| formula | symmetry | system | method | clean-limit depairing current density [MA/cm²] |
|---|---|---|---|---|
| dihafnium nitride | Pnnm, No. 58 | - | derived from Eliashberg theory (on r2SCAN's linear response, with PBEsol's spin-orbit correction) | 2.1 |
| WMo8 | I4/mmm | - | derived from Eliashberg theory (on r2SCAN's linear response, with PBEsol's spin-orbit correction) | 5.1 |
| ThOs2Al2B | P4/mmm, No. 123 | spin-orbit: if heavy | derived from Eliashberg theory (on r2SCAN's linear response, with PBEsol's spin-orbit correction) | 6.6 |
| C40 tantalum disilicide | - | - | derived from Eliashberg theory (on r2SCAN's linear response, with PBEsol's spin-orbit correction) | 2.25 |
| HfNb2C3 | P-3m1, No. 164 | - | derived from Eliashberg theory (on r2SCAN's linear response, with PBEsol's spin-orbit correction) | 55 |
| HfTaN | P4/nmm, No. 129 | - | derived from Eliashberg theory (on r2SCAN's linear response, with PBEsol's spin-orbit correction) | 33.6 |
| Hf2MoAl3 | R-3m, No. 166 | - | derived from Eliashberg theory (on r2SCAN's linear response, with PBEsol's spin-orbit correction) | 3.37 |
| tin triphosphide | R-3m, No. 166 | - | derived from Eliashberg theory (on r2SCAN's linear response, with PBEsol's spin-orbit correction) | 0.43 |